DFT results

formula & case & functional & remark & shortest Ga–C bond length [Å] & Ga-C bond length (max) [Å] & min. Ga-O bond length (to surface) [Å] & longest Ga–O bond length to the surface [Å] & Δz above the uppermost heavy atom of the adsorbate-free surface [Å] \\
\hline
HfO$_2$($\bar{1}$11) (monoclinic, clean surface) & Ga atom (in C4H10Ga; bonded to 2 C, and to 2 O of the surface) of the adsorbed product of the step GaEt3 → GaEt2* + Et*, adsorbed at a surface density of 0.76 × 10¹⁴ per cm² & r²SCAN+rVV10 & the product may have lower forms & 1.97 & 1.98 & 1.91 & 2.10 & 1.3 \\